First-principles data

crystal  functional  remark  d_min(adatom–Al) at the lowest-energy adsorption site [Å]  height above the topmost atom of the clean surface at the most stable adsorption site [Å]  q_Bader at the most stable adsorption site [e]  Hirshfeld spin moment (absolute value) of the adsorbed atom at its global-minimum adsorption site [μB]
a single Cu adatom on Al(111) with Pb in a quarter of its top layer  r²SCAN+rVV10  the adatom is metastable, as it's lower once it enters or rearranges the surface; the added element's arrangement is assumed  2.40  0.27  -1.33  0.00